First-principles data

formula	symmetry	method	relative energy E_rel (reference: P6222 structure) [meV atom⁻¹]
alpha-quartz SiO2	P3121	r2SCAN meta-GGA	-8.24